| crystal | space group | case | functional | remark | result |
|---|---|---|---|---|---|
| (111) surface of germanium with every outermost atom terminated by a single hydrogen atom | - | etch step (*Ge)SiI3 + HF(g) → *GeH + SiI3F(g) (HF breaking the last Si-Ge back bond), supercell cross-section 1.25 nm² | r2SCAN+rVV10 | - | ZPE correction to the activation energy from the adsorbed state -0.14 eV; change in zero-point energy from the separated reactants to the transition state -0.10 eV; ZPE correction to E$_{ads}$ (before reaction) 0.04 eV; change in zero-point energy from isolated reactants to isolated products 0.01 eV |
| O$_2$ molecule at an interstitial site in amorphous InGaZnO with an In:Ga:Zn ratio of 2:1:2 | - | - | HSE06 (relaxed in HSE06) | a learned potential made the glass; not checked against measurements, and a related check on crystals missed | standard deviation of the (0/-2) charge transition level across sites adjacent to voids 0.25 eV; standard deviation of the (-1/-2) charge transition level across sites adjacent to voids 0.39 eV |
| Ta(110) with 0.8×10¹⁴ cm⁻² F adsorbed on the terrace | - | etch step *TaOF + *F → TaOF2(g) (the Ta is an adatom, and takes F from the terrace), 1.23 nm^2 surface supercell | r2SCAN+rVV10 | not checked against measurements; the open-shell product is less sure | ΔE$_{rxn}$ (to separated products) 5.18 eV; E$_{des}$ (from the most stable adsorbed form found) 4.86 eV |
| Ni$_2$Al$_3$ | P-3m1 | I bound to the Al vacancy, energetically preferred site on the aluminum sublattice, iodine adjacent to 5 Ni and 6 Al | RPBE on rescaled r2SCAN geometries | not checked against measurements; the lowest interstitial has a host atom off its site, which may take a high barrier to reach; in the undisturbed crystal it would dissolve less, bind to vacancies much more strongly and perhaps move faster; includes the vacancy's move to another kind of site | binding energy E$_b$ between the vacancy and the I interstitial (zero-point vibrations omitted, positive if binding is favourable) 3.69 eV; I–vacancy binding energy (relative to interstitial I, positive for attraction, with r2SCAN ZPE correction) 3.68 eV |
| indium(III) phosphide | - | sulfur–vacancy complex (S$_{\mathrm{P}}$–V$_{\mathrm{In}}$), charge 0, spin 1, about Cs symmetry, nucleus: In with 4 P at 2.55 to 2.57 Å, 2.55 Å from the atom with the most spin, mean of 2 alike | r2SCAN on HSE06 geometries | the ground state is unsure; the isotropic part lacks core polarization; in a test radical the isotropic part was over 25% off the all-electron value | indium-115 isotropic HFC constant -43.0 MHz; b(¹¹⁵In) (A∥ = a + 2b) 1.16 MHz |
| amorphous InGaZnO$_4$ generated with a cooling rate of 270 K/ps | - | O atom (neighbours Ga at 1.82 Å (which has 4 O), In at 2.11 Å (5 O), In at 2.12 Å (4 O); 2.46 Å from the defect) at an O vacancy with one H 3.0 Å away (charge 0; as H on metal; the missing O was bonded to 1 In, 1 Ga and 1 Zn; the metals nearest to the vacant site are Zn at 1.7 Å, In at 2.1 Å, Ga at 2.5 Å, Zn at 3.2 Å and Zn at 3.5 Å) | LAK on r2SCAN geometries | a learned potential made the glass; this form is never the stable one in HSE06 | s-orbital spin population in the atom's PAW sphere 0.004 electrons; on-site p spin magnetisation within the PAW radius 0.057 electrons |
| CCF$_2$ on the (100) surface of rhodium | - | - | rev-vdW-DF2 | - | shortest C-Rh distance (adsorbate C, surface Rh) 2.10 angstrom; d_C–C of the adsorbed species 1.43 angstrom; r(C–F) within the adsorbate 1.35 angstrom |
| tantalum monocarbide | Fm-3m | freestanding 1.16-nm-thick (111)-oriented thin film, 9 atomic layers thick, Ta-terminated top and bottom, current in the [10-1] direction at 300 K, site-projected within atomic spheres | r²SCAN | - | layer-resolved ballistic conductance fraction (layer 1 from the top, Ta plane) 19.4 %; layer-resolved ballistic conductance fraction (layer 2 from the top, C plane) 2.5 %; layer-resolved ballistic conductance fraction (layer 3 from the top, Ta plane) 13.5 %; layer-resolved ballistic conductance fraction (layer 4 from the top, C plane) 3.2 %; layer-resolved ballistic conductance fraction (layer 5 from the top, Ta plane) 22.9 % |
| zinc telluride | - | zinc vacancy, charge-state-specific ground-state geometry | HSE06 | the spin is unsure; not checked against measurements | ε(0/-1) − E$_{VBM}$ at ΔV/V = -1.5% (hydrostatic) 0.301 eV; ε(0/-1) − E$_{VBM}$ at ΔV/V = +1.5% (hydrostatic) 0.453 eV; (0/-1) transition level above the valence band maximum under -2% biaxial (001) in-plane strain, for the lowest-energy orientation 0.301 eV; defect level E(0/-1) − E$_v$ in the most stable orientation, uniaxially stressed along [110] to -1% strain 0.335 eV; defect level E(0/-1) − E$_v$ in the most stable orientation, uniaxially stressed along [110] to +1% strain 0.378 eV |
| one oxygen atom introduced into the amorphous Mo$_{36}$Si$_{18}$N$_{46}$ structure | - | in a single cell, at the maximum saddle of the easiest endless path, nearby Si 1.77, Mo 2.04, Mo 2.14, Mo 2.37, Mo 2.51, Mo 2.61 Å, excluding zero-point vibrations | RPBE on rescaled r2SCAN geometries | not checked against measurements; for H in metallic glasses such barriers are mostly above the measured ones; a learned potential made the glass | activation energy for permeation per atom relative to triplet O$_2$ gas 0.36 eV |
| m-hafnium dioxide | - | sulfur–sulfur complex (S$_{\mathrm{O}}$–S$_{\mathrm{O}}$), charge -1, spin 1/2, on the O site with 3 Hf at a mean 2.08 Å and the O site with 3 Hf at a mean 2.08 Å, about C1 symmetry, nucleus: S with 4 Hf at 2.43 to 2.89 Å and 4 O at 2.65 to 2.74 Å, part of the defect, 2.45 Å from the atom with the most spin | HSE06 | the isotropic part lacks core polarization | ³³S HFC tensor principal component (smallest in magnitude) -1.00 MHz; ³³S HFC tensor principal component (intermediate in magnitude) -1.54 MHz; largest-magnitude principal value of the ³³S hyperfine tensor -1.80 MHz |
| bare AlN (10-10) substrate | - | Hf atom (in C9H17HfN2; bonded to 2 N and 5 C, and to 2 N of the surface) of reacted HfCp(NMe2)3 (split into C9H17HfN2 (on Al and N) and C2H6N (on Al)), adsorbate coverage of 0.59 per nm² | r2SCAN on r2SCAN+rVV10 geometries | other products may be lower; less sure, as electrons probably drifted into a level that the hole pulls down | Bader charge on Hf in the core-hole state, including the charge of the hole 2.21 e; Bader electron gain ΔN of the adsorbate in response to core ionization (overestimates the transferred charge) 0.51 |